Simulation summary

compound & symmetry & method & result \\
\hline
Al$_{4}$Au$_{3}$CuY$_{2}$ & P-4m2 & r²SCAN & ΔH$_{f}$ -0.71 eV per atom \\
Ba$_{3}$O$_{5}$TeYb$_{2}$ & P4/mmm & r²SCAN & O 2p PDOS per atom integrated over occupied states 5.1; band center ε_2p − E$_{VBM}$ of occupied O states -2.68 eV; Te 5s PDOS per atom integrated over occupied states 1.8; band center ε_5s − E$_{VBM}$ of occupied Te states -9.44 eV; Te 5p PDOS per atom integrated over occupied states 5.2; band center ε_5p − E$_{VBM}$ of occupied Te states -1.09 eV \\